DFT results

tetragonal Be1 Ge2 Mg1 P4 (I-4, tetragonal) was studied in MACE-MPA-0 (machine-learned potential), where its V/N equals 20.0 Å3/atom.

Al5P2As2Bi (R3m) (-1% biaxial strain in the (0001) plane) was studied in r2SCAN meta-GGA, where its V/N equals 23.1 Å3/atom.

Within vdW-DF3-opt1, MoAs2 (C2/m) (+6.75% shear strain between [001] and [010]) is found to have a calculated band gap of 0.00 eV. Experimentally, unstrained MoAs2 (C2/m) has a band gap of 0 eV (a metal, no gap).

triclinic Cd1 Hg5 S2 Se4 (P1, triclinic) (biaxially strained by +1% in the (001) plane) was studied in PET-MAD-S 1.6 (machine-learned potential), where its energy difference ΔE with respect to the unstrained lattice equals 1.419 meV per atom and its average of the two in-plane principal stresses (tension taken as positive) equals 0.745 GPa.

rhombohedral Ba-Cd-Ag compound Ba2Cd3Ag (R-3m, rhombohedral) (fixed Ba2Mg3Ag cell) was studied in r2SCAN meta-GGA, where its density of states within about 0.2 eV of the Fermi energy equals 0.838 states/eV per atom, its direction-averaged ωp equals 4.036 eV, its ħω_p,ab equals 4.201 eV, its c-axis Drude plasma frequency equals 3.685 eV, its orientation-averaged ρλ product equals 14.76 10⁻¹⁶ Ω m² and its basal-plane resistivity scaling figure of merit (ρ0λ) equals 13.38 10⁻¹⁶ Ω m².

Within PET-OMat-S+D3(BJ) (machine-learned potential), orthorhombic Cd2 S1 Se1 (Pmc2_1, orthorhombic) is found to have a lattice thermal conductivity (κxx + κyy + κzz)/3 at 300 K of 6.280 W m-1 K-1 and an average lattice thermal conductivity of the isotopically pure crystal at 300 K of 6.460 W m-1 K-1.

tetragonal cobalt disilicide (CoSi2) (I4/mcm, tetragonal) (pressure: 4.5 GPa) was studied in GFN1-xTB (tight binding) (remark: without LO-TO splitting), where its highest Γ-point phonon frequency equals 397 1/cm.

Within EAM (force field), monoclinic Co-Pt-Ni compound CoPt2Ni (P2/m, monoclinic) (biaxially strained by +2.4% in the (001) plane) is found to have a frequency of the lowest Γ-point optical mode (negative values denote imaginary frequencies) of 77.32 1/cm.

monoclinic Al2 Ca3 Ga1 La3 Si3 (C2, monoclinic) was studied in DFT (PBEsol), where its calculated band gap equals 0.00 eV.

Within DFT (PBEsol), SrAg2Te2 (I4/mmm) (remark: without LO-TO splitting) is found to have a highest Γ-point phonon frequency of 133 1/cm.

Within DD-r2SCANH+SOC, tetragonal Ba4 Ge3 O10 (I4/mmm, tetragonal) is found to have a calculated band gap of 2.74 eV.

Within SCAN+rVV10, trigonal HfTiS4 (hafnium titanium sulfide) (P-3m1, trigonal) (biaxially strained by +3.6% in the (0001) plane) is found to have a calculated direct band gap of 0.539 eV.